{"formula": "clean AlN(10-10) slab", "case": "surface Al atom (bonded to 3 N, and to S of the adsorbate; 0.1 Å above the adsorbate-free surface's top heavy atom) beside reacted H2S (split into SH (on Al) and H (on N)), adsorbed at an areal density of 1.08/nm²", "xc": "PBEsol ΔSCF on r2SCAN+rVV10 geometries", "remark": "its lab check passed, but had no case like this; its calibration, in a metal, may not carry over; other products may be lower", "Al 2p3/2 XPS binding energy referred to the vacuum level of the surface before adsorption and calibrated to a single measured peak [eV]": 77.97}
{"formula": "the aqueous conversion of [Si(H2SiO4)(H3SiO4)(OH)2]⁻ (tetrahedral, singlet, ligand bound by 2 O, protonated at O ×5) to [SiO(H3SiO4)2(OH)]⁻ (tetrahedral, singlet, ligand bound by 2 O, protonated at O ×6)", "case": "balanced by liquid water; ligand, in any protonation state: silicate", "xc": "ωB97M-V/SMD//B3LYP-D4 with no outer waters", "remark": "not checked against measurements", "Gibbs energy change under standard-state conditions at 25 °C [kJ/mol]": 12.7}
{"formula": "the reaction MoCp(CO)2(NO)(g) + 2/3 CH3CH2OH(g) → Mo(s) + 5/6 CpH(g) + 1/6 CH2CHCCH(g) + 2/3 CH3CHO(g) + 3/2 CO2(g) + 2/3 HCN(g) + 1/6 N2(g)", "xc": "ωB97M-V with measured sublimation enthalpies", "remark": "this method missed its lab check", "reaction enthalpy at 298 K [eV]": -1.52}
{"formula": "Hf0.5Zr0.5O2 in the tetragonal P42/nmc phase with 3.12% carbon substitution on the cation sublattice", "case": "σ = 0, single SQS configuration, Zr16Hf15CO64", "xc": "PBEsol", "remark": "the same calculation in r2SCAN+rVV10 missed its lab check; the tetragonal cell is distorted, and is tetragonal only on average", "direction-averaged clamped-strain static permittivity": 36.0, "smallest principal static relative permittivity, strain-clamped": 21.7, "middle principal static relative permittivity at fixed strain": 38.7, "highest principal static relative permittivity at constant strain": 47.5}
{"formula": "gaseous Mo(C2H4)(CO)4", "case": "name: tetracarbonyl(ethylene)molybdenum", "xc": "ωB97X-D3(BJ)", "Hirshfeld charge on Mo [e]": 0.31, "total Hirshfeld charge of the C2H4 fragment [e]": -0.01, "lowest Hirshfeld charge on any carbonyl ligand [e]": -0.14, "most positive carbonyl ligand charge (Hirshfeld) [e]": -0.04}
{"formula": "alpha-quartz SiO2", "sg": "P3221", "case": "C on O's site next to C on Si's site, charge 0, atom: Si with 3 O at 1.62 to 1.64 Å and 1 C at 1.88 Å, 1.3 Å from the defect", "xc": "HSE06 ΔSCF on r2SCAN geometries", "remark": "such values missed their lab check; the frozen core may make Si's shifts 10 to 20% too large", "Si 2p core-level shift relative to the perfect crystal [eV]": -0.50}
{"formula": "the gas-phase reaction GaCl2(OMe) → GaCl2 + OMe", "xc": "a collision-limit estimate on r2SCAN-D4//PBE0-D3(BJ)", "remark": "not checked against measurements", "log10 of the upper-bound first-order rate constant (s⁻¹) in the high-pressure limit at 200 °C": -17.9, "log10 of the upper-bound first-order rate constant (s⁻¹) in the high-pressure limit at 300 °C": -11.5, "log10 of the upper-bound first-order rate constant (s⁻¹) in the high-pressure limit at 400 °C": -7.1}
{"formula": "amorphous In-Zn oxide (In:Zn = 1:2)", "case": "In atom (with a share of the trapped electrons; neighbours O at 2.08, 2.09 and 2.14 Å; nearest metal Zn at 2.77 Å; 1.24 Å from the defect) at an O vacancy (charge 0; the missing O was bonded to 3 In and 1 Zn; nearest metals In at 1.2 Å, Zn at 2.1 Å, In at 2.3 Å, In at 3.1 Å and In at 3.2 Å)", "xc": "LAK on r2SCAN geometries", "remark": "such values missed their lab check, which had only other elements; a learned potential made the glass; the structure isn't a minimum in HSE06", "¹¹⁵In quadrupole coupling C_Q (eQV_zz/h) [MHz]": -176, "EFG asymmetry parameter η": 0.66}